Calculations on the FeSi-type ruthenium monosilicide (001) surface (9.3 Å thick) with LDA yield a WF of 4.89 eV.